compound, space group, system, method, remark, result, experiment
cubic gallium(III) antimonide, -, "neutral point defect V_Ga, 32-atom cell, Ga-rich", DFT (PBE), -, formation energy 2.19 eV, -
monoclinic ordered Sn0.2Si0.3Ge0.5C, "C2, #5", -, GFN1-xTB (tight binding), -, longitudinal speed of sound in a polycrystal 7.626 km/s; transverse speed of sound in a polycrystal 4.426 km/s; elastic Debye temperature 635.5 K, -
orthorhombic NiGe, Pnma, "(100) surface, 5.3 Å film", DFT (PBEsol), -, surface energy 1.84 J/m², -
L10 VIr, -, "neutral point defect Vac_Ir, under +0.75% of biaxial strain in the (001) plane, 32-atom cell, Ir-rich", MACE-MPA-0 (machine-learned potential), -, formation energy 3.14 eV, -
hexagonal tantalum heminitride (10-10), "P-31m, #162", 4.6 Å film, DFT (PBEsol), -, work function 3.77 eV, -
monoclinic YScInN3, "C2/m, #12", -, DFT-LDA, -, computed widest gap near the Fermi level 0.988 eV; computed gap between filled and empty levels 0.988 eV, -
Sn2SSe2Te, Pm, "sheet, 1 layer", r2SCAN+D3(BJ), -, cleavage energy 0.28 J/m², -
trigonal CaZn2P2 (11-20), "P-3m1, #164", 6.0 Å film, HSE06 hybrid DFT, -, computed band gap 1.44 eV, -
PtAgCuZn, Pmm2, "(110) surface, 6.7 Å film", r2SCAN meta-GGA, -, computed band gap 0.00 eV, -
hexagonal niobium(IV) carbide (10-10), "P63/mmc, #194", 8.1 Å film, r2SCAN meta-GGA, -, density of states within about 0.2 eV of the Fermi level 0.445 states/eV per atom, -
NiPt, -, "(100) film, about 9 Å thick ({111} on the underlying cubic axes), with Ru for the outermost Pt", DFT-LDA, doubtful, work function 5.50 eV, -
monoclinic VSeO4, "P21/c, #14", "neutral point defect Vac_Se, 48-atom cell", r2SCAN+D3(BJ), -, net spin moment of the cell 4 μB; largest spin moment on one atom 0.700 μB, -
rhombohedral CaPdBr6, "R-3, #148", "point defect Pt_Pd, 1 in 4", HSE06 hybrid DFT, -, computed widest gap near the Fermi level 1.614 eV; computed gap between filled and empty levels 1.614 eV, -
orthorhombic zirconium oxide, "Pca21, #29", -, vdW-DF-cx, -, computed band gap 3.79 eV, ZrO2 (phase not stated): band gap 5.8 eV
monoclinic LiCuAg6O4, "C2, #5", "point defect Cl_O, 1 in 8", DFT (PBE), -, computed gap between filled and empty levels 0.000 eV, -
tetragonal SrCu2Sb2 (100), "P4/nmm, #129", 6.8 Å film, r2SCAN meta-GGA, -, surface energy 0.64 J/m², -
trigonal Ca2Mg2CdCuS6, "P31m, #157", -, BLYP, -, volume 23.4 Å³ per atom, -
monoclinic W6Mo, "C2/m, #12", "neutral point defect V_W (next to 2 Mo and 6 W), 28-atom cell, W-rich", r2SCAN meta-GGA, -, formation energy 3.64 eV, -
rhombohedral Zr3TaC4, "R-3m, #166", "neutral point defect V_Zr (site 2 of 2), 32-atom cell, from the pure elements", SCAN, doubtful: it includes the strain energy of another functional's geometry, formation energy 9.10 eV, -
anti-CdCl2-type Cs2O, R-3m, "(11-20) surface, 8.2 Å film", DFT-LDA, -, electron affinity 1.68 eV, Cs2O (R-3m): electron affinity 0.6 eV (n-type)
rutile titania (001), -, 7.4 Å film, MACE-MPA-0 (machine-learned potential), -, surface energy 1.44 J/m², "TiO2 (rutile, P42/mnm): mean surface energy 2.2 J/m² (anhydrous surface)"
orthorhombic Sn3SiGe2, "Imm2, #44", "point defect As_Ge (next to 2 Ge and 2 Sn), 25% As", vdW-DF-cx, -, density of states within about 0.4 eV of the Fermi level 0.219 states/eV per atom, -
monoclinic ordered Sn0.5Ge0.5Se2, "C2/m, #12", "ultrathin sheet, 2 layers", PBE+D3(BJ), -, electron affinity 5.57 eV, -
layered LiTiO2, -, "point defect Bi_Ti, 25% Bi", DFT-LDA, -, density of states within about 0.4 eV of the Fermi level 0.476 states/eV per atom, -
orthorhombic NbWMo (010), "Fmm2, #42", 6.8 Å film, DFT (PBEsol), -, density of states within about 0.2 eV of the Fermi level 1.145 states/eV per atom, -
monoclinic ordered Si0.5Ge0.5, "Cm, #8", "neutral point defect V_Si (site 5 of 5), 30-atom cell, Si-rich", DFT (PBEsol), doubtful, formation energy 2.50 eV, -
tetragonal Cd2ZnS2Se, "I-4m2, #119", -, r2SCAN meta-GGA, -, volume 24.4 Å³ per atom, -
boron monophosphide, -, ultrathin sheet, GFN1-xTB (tight binding), -, computed band gap 0.85 eV, -
tetragonal AuSbS2, "P4mm, #99", "ultrathin sheet, 3 layers", RPBE+D3, -, density of states within about 0.2 eV of the Fermi level 0.220 states/eV per atom, -
tetragonal ordered W0.5Mo0.5O3, "P4mm, #99", "point defect Nb_W, 1 in 4", rVV10, doubtful: it includes the strain energy of another functional's geometry, substitution energy 0.42 eV, -
rhombohedral indium gallium zinc oxide (11-20), "R3m, #160", 8.4 Å film, SevenNet-l3i5 (machine-learned potential), doubtful: the cell's symmetry or starting geometry may have kept it from a lower structure, surface energy 0.96 J/m², -
Ta2O5, Cmmm, "(010) surface, 6.6 Å film", DFT (PBEsol), doubtful: it includes the strain energy of another functional's geometry, surface energy 0.87 J/m², -